Calculated properties

Calculations on the reaction O-Ni(C5H5)* + HCOOH → O-Ni(O2CH)* + CpH (co-reactant's ligand exchange; following O-H* + NiCp2 → O-Ni(C5H5)* + CpH; the grafted Ni is bonded to one O of the surface) on α-cristobalite SiO2(101) terminated by 4.9 non-geminal single silanol groups per nm² (1.63 nm² surface cell) with HSE06-D3(BJ)//r2SCAN+rVV10 (remark: r2SCAN+rVV10 missed its lab check on barriers; a barrierless path may exist; a higher saddle may lie on the way; a spin crossing wasn't calculated; the path ends above the lowest product, and the step's own rise may be far lower) yield an overall energy barrier including desorption (largest rise from any state to a later one) of 1.52 eV.
Calculations on outward migration of boron at Nb(110) (B_sub → B_ads at 1.6 atoms nm⁻², minimum-energy sites, subsurface site taken within the first 2.15 Å) with rev-vdW-DF2 (remark: not checked against measurements) yield an effective barrier for the overall process, ZPE not included of 0.95 eV, a ZPE correction to the activation energy of -0.04 eV and a pre-exponential factor k0 of the rate coefficient at 300 °C of 9.4e+12 s⁻¹.
Calculations on O diffusion into the Ru(10-11) surface (most weakly bound O adatom at a coverage of 15.1 atoms/nm² (10 per cell), the rest remaining adsorbed, from its most stable surface site to its most stable subsurface site within 2.15 Å of the surface) with rev-vdW-DF2 (remark: not checked against measurements; a lower route may have been missed; the highest saddle may be that of a move along the surface) yield an effective barrier for the overall process, ZPE not included of 2.39 eV, a ZPE correction to the activation energy of -0.02 eV and a pre-exponential factor k0 of the rate coefficient at 300 °C of 5.9e+12 s⁻¹.
Calculations on F diffusion into the Mo(111) surface (most weakly bound F adatom at a coverage of 5.8 atoms/nm² (3 per cell), the rest remaining adsorbed, from its most stable surface site to its most stable subsurface site within 2.15 Å of the surface) with r2SCAN+rVV10 on rescaled rev-vdW-DF2 geometries (remark: not checked against measurements; metastable, as a structure with another adatom moved lies lower; a lower route may have been missed) yield an effective barrier for the overall process, ZPE not included of 5.93 eV.
Calculations on the etch step *Ga + *OH + HF(g) + HF(g) → *Ga-F + HF(g) + H2O(g) (HF turning OH into H2O, with a second HF as the proton's relay) on hydroxylated (010) surface of β-Ga2O3, with terminal and bridging OH at 5.8 and 5.8 nm⁻² respectively (1.37 nm² surface cell) with r2SCAN+rVV10 (remark: not checked against measurements; a better way to the gas may need less; a higher saddle may lie on the way; the saddle covers only a later part of the step) yield an overall energy barrier (largest increase from any state to a subsequent one, including desorption) of 2.18 eV.
Calculations on outward migration of sulfur at Ta(110) (S_sub → S_ads at 1.6 atoms nm⁻², minimum-energy sites, subsurface site taken within the first 2.15 Å) with RPBE on rescaled rev-vdW-DF2 geometries (remark: not checked against measurements; a host atom moved far off its site; the saddle leads to a state with a displaced host atom) yield an effective barrier for the overall process, ZPE not included of 0.24 eV.
Calculations on inward diffusion of B at the W(100) surface (1.2 B atoms/nm², from its most stable site on the surface to that up to 2.15 Å deep) with rev-vdW-DF2 (remark: not checked against measurements; the saddle leads to a state with a displaced host atom) yield an effective barrier for the overall process, ZPE not included of 2.45 eV, a ZPE correction to the activation energy of -0.04 eV and a pre-exponential factor k0 of the rate coefficient at 300 °C of 1.1e+13 s⁻¹.
Calculations on the ligand transfer F* + Sn(acac)2 → acac* + SnF(acac), which hands acac to a top Hf atom (originally bonded to 6 F) on HfOF2 (amorphous) (1.39 nm² surface cell) with rev-vdW-DF2//r2SCAN+rVV10 (remark: r2SCAN+rVV10 missed its lab check on barriers; a lower path may exist; a more strongly bound state lies off this path; one site of one small amorphous model) yield an overall barrier including desorption (largest rise from any state to a later one) of 0.74 eV.
Calculations on inward diffusion of O at the Al/Rh-terminated RhAl(110) surface (1.3 O atoms/nm², from its most stable site on the surface to that up to 2.15 Å deep) with BEEF-vdW on rescaled rev-vdW-DF2 geometries (remark: not checked against measurements) yield an effective barrier for the overall process, ZPE not included of 3.39 eV.
With HSE06-D3(BJ)//r2SCAN+rVV10, we obtain for the ligand transfer F* + AlCl(CH3)2 → CH3* + AlFCl(CH3), which hands CH3 to a top Zn atom (originally bonded to 4 F and 1 O) on fluorinated wurtzite ZnO(10-10), with 11.9 F per nm² (1.34 nm² cell) (remark: r2SCAN+rVV10 missed its lab check on barriers; a higher saddle may lie on the way; a lower path may exist; a more strongly bound state lies off this path; the surface is metastable, as it has a lower form) an overall barrier including desorption (largest rise from any state to a later one) of 1.87 eV.
With HSE06-D3(BJ)//r2SCAN+rVV10 with a ωB97M-V cluster correction, we obtain for the reaction GeH3(g) + H* → GeH4(g) (abstraction by a radical) at a surface Ge atom on Ge(001) surface with a 2×1 surface unit cell and H termination (2.56 nm² surface cell) (remark: r2SCAN+rVV10 missed its lab check on barriers; no saddle was found; the barrier from the intact adsorbed state is unknown) an overall energy barrier including desorption (largest rise from any state to a later one) of 0.32 eV.
With RPBE on rescaled rev-vdW-DF2 geometries, we obtain for inward diffusion of B at the Si-terminated PtSi(011) surface (axes b < a < c, 1.3 B atoms/nm², from its most stable site up to 2.37 Å deep to that 2.37 to 4.73 Å deep) (remark: not checked against measurements; a host atom moved far off its site) an effective barrier for the overall process, ZPE not included of 1.25 eV.